{"formula": "LaRh2GeBi", "sg": "P4/nmm", "xc": "r²SCAN", "DOS(E_F) (with SOC) [per eV per atom]": 0.53}
{"formula": "Pr-Au-Bi compound Pr3Au3Bi4", "sg": "I-43d, cubic", "xc": "r2SCAN+rVV10", "second-order elastic constant C11 [GPa]": 126, "second-order elastic constant C12 [GPa]": 53.1, "second-order elastic constant C44 [GPa]": 41.8}
{"formula": "cesium lanthanum gadolinium sulfide (Cs2LaGdS4)", "sg": "P-3m1, trigonal", "xc": "r2SCAN+rVV10", "magnetization M [Bohr magnetons per atom]": 0.00}
{"formula": "C6H9N3S", "sg": "P-1, triclinic", "xc": "r2SCAN+rVV10 shifted to the HSE06 gap", "direct absorption edge (α = 1 μm⁻¹) [eV]": 4.02, "calculated onset–gap separation (E_onset − E_gap) [eV]": 0.28, "direct absorption edge (α = 10 μm⁻¹) [eV]": 4.17, "coefficient of direct absorption for 589 nm light [per μm]": 0.00, "ideal solar cell efficiency η (thickness L = 0.5 μm, direct absorption) [%]": 0.1}
{"formula": "C8H10Cl3PTi", "sg": "P-1, triclinic", "xc": "r2SCAN+rVV10", "Bader volume averaged over Ti sites [Å³]": 9.0, "Bader volume averaged over C sites [Å³]": 9.6, "Bader volume averaged over P sites [Å³]": 22.4, "Bader volume averaged over H sites [Å³]": 6.3, "Bader volume averaged over Cl sites [Å³]": 32.4}
{"formula": "strontium yttrium sulfide (Sr5YS6)", "sg": "C2/m, monoclinic", "xc": "r2SCAN+rVV10", "average QTAIM charge of Sr [e]": 1.47, "average QTAIM charge of Y [e]": 1.95, "average QTAIM charge of S [e]": -1.55}
{"formula": "Ca2CeHfP4", "sg": "P2/m", "xc": "r²SCAN", "average QTAIM charge of Ca [e]": 1.44, "average QTAIM charge of Ce [e]": 1.70, "average QTAIM charge of Hf [e]": 1.99, "average QTAIM charge of P [e]": -1.64}
{"formula": "cesium cadmium aluminum chloride (CsCdAlCl6)", "sg": "P312, trigonal", "xc": "r2SCAN + SOC", "hole-band spin splitting [meV]": 6, "conduction-band spin splitting [meV]": 0.00}